When Nb2Ir6AlSi3 (space group I4mm, #107) is calculated with GAM (remark: doubtful), the ΔH_mix relative to NbIr3Al2 (P4/mmm) and NbIr3Si2 (P4/mmm) is -11.81 meV per atom.